Calculated properties

AgNaSe2 (space group C2/m, No. 12) by r2SCAN+rVV10 -> cell volume per atom 25 Å³/atom